β-Si$_3$N$_4$, As$_{i}$, q = +2, spin 1/2, defects at 1×10²⁶ m⁻³, phonon-electron scattering omitted, mean over crystal directions / r²SCAN + T-matrix and Boltzmann transport (remark: this method missed its lab check on dopants that give free carriers; the defect's scattering is probably a little low; leaves out scattering by the defect's spin or reorientation; this method makes the pure crystal's conductivity far too high; rough, as an atom is too loosely held to be harmonic) / excess thermal resistivity at 300 K 3.2 m K/kW